crystal, space group, case, method, remark, result, measured
tetragonal Ga2S2Se, No. 109, "neutral Ga vacancy (V_Ga), 40-atom supercell, elemental reference states", r2SCAN meta-GGA, -, formation energy 3.76 eV, -
Mo3N2, R-3c, "(10-11) surface, 4.2 Å film", BEEF-vdW, -, work function 4.05 eV, -
tetragonal AlRu4Ti5(101) slab, No. 123, 12.0 Å slab, HISS, -, work function 3.62 eV, -
tetragonal ZnCaSiGeN4, No. 82, -, DFT-LDA, doubtful, directional harmonic mean hole mass ⟨1/m_h*⟩⁻¹ 3.485 mₑ, -
monoclinic TiSrO3(010) slab, No. 11, 7.7 Å slab, HSE06 hybrid DFT, -, average nearest-neighbor distance ⟨d_NN⟩ 1.912 Å; geometric slab thickness excluding atomic radii 5.929 Å; shortest interatomic contact 1.717 Å, -
hexagonal GaYO3, No. 185, -, DFT-LDA, doubtful: it includes the strain energy of another functional's geometry, formation energy -3.08 eV/atom, -
tetragonal Ti3O4, No. 139, "F substitutional on O (F_O) (4-fold site), site fraction 1/20", r2SCAN meta-GGA, -, unit cell dimension a 4.137 Å; lattice parameter c 8.205 Å; mean distance between the dopant and its 4 nearest neighbours 2.226 Å; volume change per atom 1.180 %, -
Sr2PtIn6, P-3m1, "(10-10) surface, 17.1 Å film", HSEsol, -, work function 3.15 eV, -
tetragonal CuAg2(101) slab, No. 129, 8.2 Å slab, WC, -, density of electronic states g(E) within roughly 0.2 eV on either side of the Fermi level 0.316 states/eV per atom, -
gamma-MoC, P-6m2, "V substituting for Mo, 1 in 18", HSE06 hybrid DFT, -, density of electronic states g(E) within roughly 0.4 eV on either side of the Fermi level 0.190 states/eV per atom, -
monoclinic AlGaInP3(010) slab, No. 9, 5.9 Å slab, HSE06 hybrid DFT, -, average nearest-neighbor distance ⟨d_NN⟩ 2.368 Å; geometric slab thickness excluding atomic radii 4.275 Å; shortest interatomic contact 2.310 Å, -
Be3Zn3SeTe5, P3m1, "Sb substituting for Te (site 5 of 5), 1 in 15", BEEF-vdW, -, substitutional energy 1.25 eV, -
PdAl2, Pnma, "Ag substituting for Pd, 1 in 8", r2SCAN meta-GGA, -, unit cell dimension a 5.551 Å; lattice parameter b 4.111 Å; lattice parameter c 8.073 Å; mean distance between the dopant and its 12 nearest neighbours 2.819 Å; volume change per atom 2.904 %, -
monoclinic LuNa3As2, No. 12, -, PET-OMAD-S (machine-learned potential), -, bulk modulus B_0 40 GPa, -
rhombohedral TlGdTe2, No. 166, -, DFT (PBEsol), -, unit cell dimension a 4.396 Å; lattice parameter c 23.97 Å; mass per unit volume 7.659 g/cm3; average nearest-neighbor distance ⟨d_NN⟩ 3.161 Å; shortest interatomic contact 3.087 Å, "a = 4.49, c = 24.23 Å (α-NaFeO2 type), density = 7.26 g/cm³ (α-NaFeO2 type, X-ray density)"
monoclinic Mo2W2V7, No. 12, -, PET-OMat-S (machine-learned potential), -, volume 14.3 Å³ per atom, -
orthorhombic Zn3AgBa4, No. 25, -, WC, -, density of electronic states g(E) within roughly 0.4 eV on either side of the Fermi level 0.843 states/eV per atom, -
tetragonal Pt3MnY2Si4, No. 115, -, r2SCAN meta-GGA, -, unit cell dimension a 4.105 Å; lattice parameter c 9.886 Å, -
In3GaSb4, P-4m2, "neutral In vacancy (site 1 of 2), 32-atom cell, from the pure elements", mBEEF, doubtful: it includes the strain energy of another functional's geometry, formation energy 2.55 eV, -
Fe2NiGa, F-43m, -, SevenNet-0 (machine-learned potential), -, bulk modulus B_0 146 GPa, -
monoclinic ordered Mg0.25Zn0.75WO4, No. 3, "neutral interstitial Mg (Mg_i), 24-atom supercell", r2SCAN meta-GGA, -, total spin moment m_s of the cell 0.000 μ_B, -
orthorhombic CrAs2(110) slab, No. 36, 8.8 Å slab, r2SCAN+rVV10, -, work function 4.26 eV, -
tetragonal AgRuLa2C, No. 123, "neutral La-on-Ru antisite defect (La_Ru), 30-atom supercell, elemental reference states", r2SCAN meta-GGA, -, formation energy 3.37 eV, -
monoclinic ZrHf2S4Se2, No. 8, "2D form, 2-layer-thick film", HSE06+D3, -, calculated band-gap energy 1.55 eV, -
Ca2SnO4, Pbam, -, DFT-LDA, -, calculated maximum gap around the Fermi energy 2.895 eV; calculated highest occupied to lowest unoccupied eigenvalue gap 2.895 eV, band gap = 5.05 eV
MoN, P63/mmc, "Cl substituting for N, 6.25% Cl", r2SCAN meta-GGA, -, unit cell dimension a 2.879 Å; lattice parameter c 11.53 Å; mean distance between the dopant and its 6 nearest neighbours 2.347 Å; volume change per atom 3.112 %, -
tetragonal Cu2Au(110) slab, No. 139, 10.8 Å slab, r2SCAN+SOC, -, density of electronic states g(E) within roughly 0.2 eV on either side of the Fermi level 0.326 states/eV per atom, -
SnGe4S4Te, Cm, "neutral Ge vacancy (site 1 of 4), 30-atom cell", r2SCAN meta-GGA, -, calculated maximum gap around the Fermi energy 0.387 eV; calculated highest occupied to lowest unoccupied eigenvalue gap 0.000 eV, -
rhombohedral Ga2InP3, No. 146, "neutral In-on-Ga antisite defect (In_Ga) (site 1 of 2), 24-atom supercell", DFT (PBEsol), -, calculated maximum gap around the Fermi energy 0.811 eV; calculated highest occupied to lowest unoccupied eigenvalue gap 0.811 eV, -
orthorhombic Sn4RhLa2(010) slab, No. 38, 11.5 Å slab, DFT (PBEsol), doubtful: the cell's symmetry or starting geometry may have kept it from a lower structure, work function 3.72 eV, -
tetragonal In2BeSiN4, No. 121, -, AM05, -, electron effective mass 0.21 mₑ, -
In3Ga2Al3As8, Cm, -, DD-RSH-CAM, -, calculated maximum gap around the Fermi energy 1.312 eV; calculated highest occupied to lowest unoccupied eigenvalue gap 1.312 eV, -